Calculated properties

Formula & Space group & Case & Theory & Remark & Result \\
\hline
Si8GeCSn6 & Cm & - & PET-MAD-S 1.6 (machine-learned potential) & - & longitudinal acoustic velocity (polycrystalline average) 5.170 km s⁻¹; aggregate shear-wave velocity V$_{S}$ 2.920 km s⁻¹; Debye characteristic temperature from elastic data 335.1 K \\
NbTa$_{4}$Mo$_{4}$ intermetallic & Imm2 & - & HSE06 & - & heat of formation -0.17 eV atom⁻¹ \\
Mg$_{4}$CuGa intermetallic & I422 & In dopant on a Mg site, substituted fraction x = 1/16 & r2SCAN+SOC & - & substitutional energy -0.09 eV \\
Ga5 In1 S2 Te4 & Cm & - & BEEF-vdW & - & hole eff. mass (directional harmonic avg.) 0.650 mₑ \\
MnCr2GeS6 & R3 & - & r2SCAN & - & lattice parameter along the a axis 6.129 angstrom; unit cell dimension c 16.57 angstrom \\
AgAlS$_{2}$ (silver aluminum sulfide) & Pna2$_{1}$ & (010) surface plane, thickness t = 3.9 Å & mBEEF & doubtful: it includes the strain energy of another functional's geometry & surface formation energy 0.39 J m⁻² \\
ZrF$_{4}$ (zirconium fluoride) & I4$_{1}$/amd & - & HSE06 & - & computed largest gap near E$_{F}$ 8.112 eV; computed energy gap between occupied and unoccupied states 8.112 eV \\
Ti$_{2}$NbCo$_{6}$Al$_{3}$ intermetallic & Pmm2 & Mg dopant on a Ti site (next to 4 Al and 8 Co), substituted fraction x = 1/8 & GAM & doubtful: it includes the strain energy of another functional's geometry & substitutional energy 0.87 eV \\
Cd6 Hg2 P1 S7 & Amm2 & short dopant–dopant distance & PBEsol & doubtful & cell spin magnetic moment 0.000 Bohr magnetons; binding energy E$_{b}$ of the defect pair (negative for attraction) -0.209 eV \\
InGaN2 & - & (100) film, about 8 Å thick ({11-20} on the underlying hexagonal axes), with Y for the outermost In & r2SCAN & - & VBM depth below vacuum 3.98 eV \\
Fe1 Sb1 Se1(100) surface & P2$_{1}$/c & thickness t = 11.3 Å & r2SCAN+rVV10 & doubtful: the gap is so narrow that the bands may be crossed or inverted & computed direct band gap 0.203 eV \\
ZrIrCoZn & F-43m & Pt substituting for Ir, 1 in 8 & PBEsol & doubtful & cell spin magnetic moment 0.259 Bohr magnetons \\